Computed values

Within r2SCAN shifted to the HSE06 gap, cupric tungstate (space group P-1) is found to have a real part of the refractive index at 589 nm with the electric field 23° off the a axis of 1.96, a n (λ = 589 nm, E at 55° to c) of 2.09 and a n (λ = 589 nm, E at 35° to c) of 2.14.
intermetallic PdAgSn2 (space group P-3m1) was studied in r2SCAN, where its Pd 4d partial density of states at the Fermi level per eV per Pd atom equals 0.17, its Ag 4d partial density of states at the Fermi level per eV per Ag atom equals 0.063, its Sn 5s partial density of states at the Fermi level per eV per Sn atom equals 0.076 and its Sn 5p partial density of states at the Fermi level per eV per Sn atom equals 0.44.
C16H14N2O (space group P-1) was studied in r2SCAN+rVV10, where its effective mass of holes at 7° to the ab-plane normal equals 9.8 m_e, its valence-band hole effective mass at an angle of 18° to the reciprocal axis a* equals 14 m_e and its hole effective mass at 17° from the b axis equals 34 m_e.
Within r2SCAN, CaSc2Ni9 (space group R-3m) is found to have an average Ca Bader charge of 1.32 e, an average Sc Bader charge of 1.55 e and an average Ni Bader charge of -0.49 e.
Within r2SCAN, intermetallic Y2NiIr3Ga4 (space group P-4m2) is found to have a number of 4s electrons per gallium atom in filled states of 1.1, a DOS-weighted average of E − EF over occupied Ga 4s states of -7.29 eV, a number of 4p electrons per gallium atom in filled states of 2.2 and a DOS-weighted average of E − EF over occupied Ga 4p states of -3.61 eV.
intermetallic Au2GaBi (space group Pmmn) was studied in r2SCAN, where its formation energy from the elements equals -0.1 eV atom⁻¹.
Ba2 N1 Rh1 Sb1 (space group P4/mmm) was studied in r2SCAN+rVV10, where its average Ba Bader charge equals 1.30 e, its average Rh Bader charge equals -0.09 e, its average Sb Bader charge equals -1.28 e and its average N Bader charge equals -1.22 e.
Within r2SCAN, intermetallic ScRh4ZnIn2 (space group P4/mmm) is found to have a bare intraband plasma frequency ħω_p of 3.66 eV, a lowest of the three principal unscreened plasma energies of 3.56 eV, a lowest plasmon energy of 13.03 eV, a solar absorptivity of the opaque material of 47 %, a VLT (10 nm film) of 23 % and a spectral width of the hyperbolic regime of 0.00 eV.
Within r2SCAN, intermetallic Hf4FeCo3 (space group I4/mmm) is found to have a Fermi-level DOS including spin-orbit effects of 0.44 per eV per atom and a cohesive energy Ec including the spin-orbit interaction of 5.68 eV atom⁻¹.
intermetallic Y2ScAu2 (space group P4/mbm) was studied in r2SCAN, where its Fermi-level DOS including spin-orbit effects equals 1.23 per eV per atom.
ordered ZrNiPdIn0.5Al0.5 (space group P-4m2) was studied in r2SCAN, where its atomic volume equals 16 Å³ per atom.
intermetallic VCr4Mn5 (space group P4/mmm) was studied in r2SCAN (remark: may be wrong, to judge by measurements), where its ⟨μ_spin(V)⟩ including induced moments equals 2.47 μ_B.